DFT results

rev-vdW-DF2 predicts that SiCl3CH2CHCH2(ads) → SiCl2CH2CHCH2(ads) + Cl(ads) on Ni-terminated δ-Ni2Si(100) (axes b < a < c) (remark: not checked against measurements) has an energy of reaction with all species adsorbed separately of -1.22 eV. DFT (r2SCAN) gives an O atom (bonded to 2 In and 1 Zn; 3.76 Å from the defect) at an O vacancy (charge +2; the missing O was bonded to 1 In, 1 Ga and 1 Zn; nearest metals Zn at 2.2 Å, Ga at 3.0 Å, Zn at 3.4 Å, In at 3.4 Å and Zn at 3.4 Å) in low-density a-InGaZnO4 (ρ = 5.24 g/cm³) (remark: such values missed their lab check; a learned potential made the glass; the structure isn't a minimum in HSE06; includes a lasting rearrangement of the glass) a ¹⁷O C_Q of 4.67 MHz and an asymmetry parameter η of the electric field gradient tensor of 0.49. DFT (r2SCAN) gives W_Si in MoSi2 in I4/mmm a net Bader charge of tungsten of 0.39 e, a W magnetic moment of 0.0 μ_B, a relaxation volume of 7.1 Å^3, a shortest tungsten-molybdenum distance of 2.61 Å and a shortest tungsten-silicon distance of 2.63 Å. r2SCAN + T-matrix and Boltzmann transport predicts that O on Ge's site in diamond-cubic Ge in Fd-3m (neutral, O relaxed off the site, 1e20 defects/cm³) (remark: this method missed its lab check; rough, as an atom is too loosely held to be harmonic; sensitive to a small gap between the defect's levels) has a lattice thermal conductivity κL at 300 K for a boundary mean free path of 20 nm of 5.53 W/(m·K), a lattice thermal conductivity κL at 300 K for a boundary mean free path of 100 nm of 8.75 W/(m·K) and a lattice thermal conductivity κL at 300 K for a boundary mean free path of 1000 nm of 12.5 W/(m·K). RPBE ΔSCF on r2SCAN+rVV10 geometries gives a C atom (bonded to H, 2 C and Ru, and to Ir of the surface) of intact adsorbed RuCp2 on Ir(111)-(2×2) with 0.25 ML of O in fcc sites (coverage 0.98 per nm²) (remark: its lab check passed, but had no case like this; partly dissociated, with a bond stretched by over 18%) a BE(C 1s) relative to the Fermi edge with single-line experimental calibration of 285.06 eV. PBEsol on r2SCAN geometries predicts that the model's only Mo atom bonded to ten Mo, one Al and one O in the electrode in a stack of a-Al2O3 with Mo(110) top and bottom electrodes (remark: atoms' shifts narrowly missed their lab check; one small model of the interface; the stack has a lower, rebuilt form) has a Mo 3d initial-state BE shift from the mean line within the electrode of 0.01 eV. optB88-vdW//rev-vdW-DF2 gives the reaction NH3* + O* → NH2* + OH* on Ru(10-15) (remark: the same calculation in rev-vdW-DF2 missed its lab check) an activation energy Ea (reference: reactants adsorbed separately) of 0.99 eV. optB88-vdW//rev-vdW-DF2 predicts that the reaction 13/4 IrSi(s) + [IrCl3]2(g) → 7/4 Ir3Si(s) + 3/2 SiCl4(g) (remark: this method missed its lab check, putting depositions too far uphill) has a ΔE_elec of reaction of -6.25 eV, a Gibbs reaction energy at 200 °C, all gases at 1 bar each of -6.40 eV, a Gibbs reaction energy at 300 °C, all gases at 1 bar each of -6.43 eV and a Gibbs reaction energy at 400 °C, all gases at 1 bar each of -6.46 eV. ωB97M-V//ωB97X-D3(BJ) gives gaseous ZnO (name: zinc monoxide) (remark: not checked against measurements; spin-contaminated; not a one-electron transition, so may not be a spectrum's first strong band; the neutral has a lower form) a vertical ionisation energy (VIE) of 8.91 eV. RPBE ΔSCF on r2SCAN+rVV10 geometries predicts that an Al atom (bonded to 3 H and N) of gaseous (ethyldimethylamine)trihydridoaluminium (AlH3(NEtMe2)) (isolated molecule) (remark: its lab check passed, but lacked some of these elements; its calibration, in a metal, may not carry over) has an Al 2p3/2 CEBE (vs. vacuum, calibrated to one measured line) of 78.38 eV. transition-state theory on rev-vdW-DF2//r2SCAN+rVV10 predicts that the reaction Ru(tmm)(CO)3 → Ru(tmm)(CO)2* + CO (Ru(tmm)(CO)3 = tricarbonyl(trimethylenemethane)ruthenium) at a full inhibitor layer of (dimethylamino)trimethylsilane (bound by SiMe3(NMe2) + H* → SiC3H9* + C2H7N; 2.5 per nm²), less one molecule per cell, on disordered RuO2 layer on Ru(0001), with 3.8 OH per nm² (a model of ruthenium's native oxide) (1.57 nm² cell, gas at 10 Pa) (remark: not checked against measurements; from a constrained structure, not a true saddle; its electronic state is in doubt; one patch of a glass that a learned potential made; the true top may be higher; with estimated vibrations) has a base-10 logarithm of the per-site net rate in s⁻¹ at 150 °C, assuming no competing reactions of -12.1, a base-10 logarithm of the per-site net rate in s⁻¹ at 250 °C, assuming no competing reactions of -10.0 and a base-10 logarithm of the per-site net rate in s⁻¹ at 350 °C, assuming no competing reactions of -8.6. TASK on r2SCAN geometries predicts that 1.85 at.% In-substituted Ge (Fd-3m, impurity density 8.1×10²⁰ cm⁻³) (periodic array of neutral dopants, at the undoped r2SCAN lattice, no spin-orbit coupling, conduction band edge taken at L) (remark: the same calculation in HSE06 missed its lab check) has a blue shift of the absorption edge of 0.608 eV, an optical effective mass of holes m*_opt of 0.276 m_0 and a bare plasma energy of 2.01 eV. RPBE + defect scattering theory gives W_Al in NiAl in Pm-3m (remark: not checked against measurements) a dρ_0/dc (c → 0) of 14.7 μΩ cm per at.%. DFT (r2SCAN) predicts that W diffusion by exchange with a vacancy in NbC in Fm-3m (on Nb's site, paired with a vacancy of Nb) has a QTAIM charge of W in the ground-state configuration of 1.75 e, a magnetic moment of W in the lowest-energy state of 0.0 μ_B, a relaxation volume Ω_rel of the lowest-energy state of -5.2 Å^3 and a shortest W-C distance in the lowest-energy state of 2.10 Å. DFT (PBEsol) gives wurtzite Al0.67Sc0.33N with carbon and oxygen impurities occupying 4.17% and 4.17% of the anion sublattice, respectively (stress-free, one quasi-random Al32Sc16C2N44O2 cell) (remark: the same calculation in r2SCAN+rVV10 missed its lab check) a squared thickness-mode coupling factor k_t² of 23.8 %. HSE06 on r2SCAN geometries predicts that an H atom (of a hydroxyl; nearest O at 0.984 and 1.92 Å; its O has In at 2.12 Å (which has 5 O), In at 2.23 Å (6 O), In at 2.25 Å (6 O)) at interstitial H (charge -1; as a hydroxyl; nearest metals In at 2.6 Å, In at 2.6 Å, In at 2.6 Å, In at 2.8 Å and In at 3.1 Å) in amorphous In-Ga mixed oxide with a molar In-to-Ga ratio of 3:1 (remark: such values missed their lab check, which had only other elements; a learned potential made the glass; it may ionize in a larger cell; metals trap two of the electrons, and in HSE06 such forms are almost never as stable as charge +1; includes a lasting rearrangement of the glass) has a NQCC C_Q for ²H of 0.238 MHz and an asymmetry parameter η of the electric field gradient tensor of 0.02. RPBE//r2SCAN+rVV10 gives the reaction O-Hf(C5H5)(NMe2)2* + H2O → O-Hf(C5H5)(NMe2)(OH)* + HNMe2 (co-reactant's ligand exchange; following O-H* + HfCp(NMe2)3 → O-Hf(C5H5)(NMe2)2* + HNMe2; the grafted Hf is bonded to one O and one OH of the surface) on hydroxylated (0001) slab of hexagonal La2O3 bearing 10.0 OH per square nanometer of surface (1.20 nm² cell) (remark: not checked against measurements; includes a rearrangement after desorption; other bonds change too) a product desorption energy of -1.55 eV. optB88-vdW//rev-vdW-DF2 gives the reaction SiH2I2* → SiH2I* + I* on Si-terminated PtSi(011) (axes b < a < c) precovered with 3.8 CH2CHCH2 per nm² (1.58 nm² cell) (remark: not checked against measurements) an energy of reaction with all species adsorbed separately of -1.03 eV. HSE06 on r2SCAN+rVV10 geometries predicts that wurtzite-type Al0.67Sc0.33N with gallium substituted on 16.7% of the cation sites ((0001) film at +2% biaxial strain, one quasi-random Al24Sc16Ga8N48 cell, uniform polarization reversal through the layered hexagonal structure) has a theoretical E_gap (at the transition state) of 2.72 eV. r2SCAN+rVV10 gives a substrate-free SnO2 film (tetragonal rutile, P42/mnm) with (100) orientation and 6 layers of cations (2×1 cell, with 2 HCl taken up on each face per 30 Å² cell) (remark: not checked against measurements) a σ_surf along the 6.40 Å cell vector (tension-positive convention) of -3.39 N/m, a tension-positive surface stress at right angles to the cell's 6.40 Å side of -0.54 N/m and a surface shear stress magnitude along the 6.40 Å cell vector of 0.00 N/m. RPA@PBEsol on r2SCAN+rVV10 geometries predicts that an antiparallel bilayer of WS2 midway between AbA BaB and AbA CbC stacking (sites lettered from the bottom, anions in capitals) (remark: not checked against measurements; sensitive to the layer spacing, which this method didn't relax) has an energy relative to AbA BaB stacking of 18.95 meV per unit cell. r2SCAN+rVV10 predicts that an N atom (in a molecule with no bond to the surface; bonded to 2 C and Sn; one of 4 alike) of intact adsorbed Sn(NMe2)4 on amorphous SiO2 with 4.1 Si-CH3 per nm² (coverage 0.69 per nm²) (remark: one small patch, and a learned potential made the glass) has a d_N-C of 1.45 Å, a d_N-Sn of 2.03 Å and a vertical offset Δz from the highest non-H atom of the pre-adsorption surface of 3.2 Å. DFT (PBEsol) gives S at the coincidence interface of Rh(111) with TiN(001) (one solute atom per 1.00 nm², matched at 16:11 surface cells, rotated by 4.3°, TiN strained by 2.4% and -0.8%) (remark: the same calculation in r2SCAN missed its lab check; an idealized interface, with no sites tried inside the TiN) a Rice-Wang change in cleavage work per impurity atom (negative when embrittling), impurity left on the Rh side of the cleaved interface of -2.09 eV. DD-PBE0 gives nitrogen incorporated in place of oxygen in an amorphous oxide of In, Ga and Zn in the atomic ratio 5:1:6 (at an O site originally bonded to In at 2.03 Å, Zn at 2.05 Å, In at 2.09 Å, Zn at 2.44 Å, Fermi level at the conduction band minimum, against ½N2 and ½O2) (remark: a learned potential made the glass; not checked against measurements, and a related check on crystals missed; one site in one model) an E^f (q = +1) of 5.35 eV and an E^f (q = -1) of 4.09 eV. r2SCAN-D4//ωB97X-D3(BJ) predicts that the Cu + NH2 dissociation channel of the isolated Cu(NH2) molecule (remark: not checked against measurements) has a bond strength (BDE, 0 K) of 2.57 eV. transition-state theory on RPBE with r2SCAN+rVV10's prefactor gives a single Mo adatom on one layer of pseudomorphic Nb on W(110) (remark: not checked against measurements; the added element's arrangement is assumed) a per-path rate constant for hopping in the lowest-barrier direction at 25 °C of 3.4e+06 s⁻¹, a per-path rate constant for hopping in the lowest-barrier direction at 100 °C of 4.8e+07 s⁻¹, a per-path rate constant for hopping in the lowest-barrier direction at 250 °C of 1e+09 s⁻¹ and a per-path rate constant for hopping in the lowest-barrier direction at 400 °C of 5.4e+09 s⁻¹. transition-state theory on optB88-vdW//r2SCAN+rVV10 (no better than guessing on published processes) predicts that the initial uptake of bis(cyclopentadienyl)ruthenium after the inhibitor (dimethylamino)trimethylsilane (100 Pa; a layer with a one-molecule gap in each cell wherever it stays, which leaves SiOCH with none) on uncovered Ru(0001) compared with a SiOCH surrogate, methylated amorphous SiO2 carrying 2.8 Si-bound CH3 and 1.4 OH per nm² (precursor at 10 Pa) (remark: r2SCAN+rVV10 missed its lab check on sticking probabilities; first steps on ideal surfaces, not a film's selectivity; one patch of a glass that a learned potential made; the slab may have a lower form; this approach missed its lab check on selectivity; uptake on Ru(0001) may be too high; uptake on SiOCH may be too low) has a log10[uptake rate on Ru(0001) / uptake rate on SiOCH] at 150 °C of 19.1, a log10[uptake rate on Ru(0001) / uptake rate on SiOCH] at 250 °C of 15.3 and a log10[uptake rate on Ru(0001) / uptake rate on SiOCH] at 350 °C of 12.9. r2SCAN+rVV10 predicts that wurtzite AlN with In on 8.33% of the cation sites, with the dopants confined to every second basal plane (stress-free, Al44In4N48 cell) has a (Z*11 + Z*22)/2 of Al, mean, with axis 3 along c of 2.55 e, a mean Z*zz of Al (z ∥ c) of 2.68 e, a (Z*11 + Z*22)/2 of In, mean, with axis 3 along c of 2.61 e, a mean Z*zz of In (z ∥ c) of 2.92 e, a (Z*11 + Z*22)/2 of N, mean, with axis 3 along c of -2.55 e and a mean Z*zz of N (z ∥ c) of -2.70 e. r2SCAN+rVV10 gives a short-circuited W(110)/Hf0.5Zr0.5O2(001)/W(110) capacitor with a polar Pca2_1 film (8 cation planes thick, ordered alloy, bcc W strained to fit the film, abrupt single-domain model, polarization counted from cubic fluorite, with Ti in place of all the outermost cations at its top interface, polarized away from the top interface, planes counted from the interface that the polarization points away from) (remark: not checked against measurements) a PDOS of cation plane 1 at the Fermi level of 0.29 per eV per cation, a PDOS of cation plane 2 at the Fermi level of 0.0079 per eV per cation, a PDOS of cation plane 3 at the Fermi level of 0.00040 per eV per cation, a PDOS of cation plane 4 at the Fermi level of 2.7e-05 per eV per cation, a PDOS of cation plane 5 at the Fermi level of 4.7e-05 per eV per cation and a PDOS of cation plane 6 at the Fermi level of 0.00057 per eV per cation. DFT (r2SCAN) predicts that H at a vacancy trap on the V sublattice of VSi2 in P6_222 (H next to 1 V and 2 Si) (remark: not checked against measurements) has an interstitial H–vacancy binding energy without zero-point correction (positive = attractive) of 0.46 eV and a ZPE-corrected binding energy of interstitial hydrogen to the vacancy (positive for attraction) of 0.49 eV. DFT (r2SCAN) predicts that Ru_Zr in monoclinic ZrO2 (net spin 1 μB at charge -1 and 0 μB at charge -2) (remark: the host also self-traps holes; such barriers missed their lab check, and real ones can be far lower) has a Marcus barrier for hole capture in charge state -2 of 1.86 eV. PBE0-D3(BJ)//ωB97X-D3(BJ) gives the reaction HfHF(g) + e⁻ → HfF⁻(g) + H(g) (remark: not checked against measurements) a thermodynamic energy threshold E_thr at 0 K of 2.44 eV.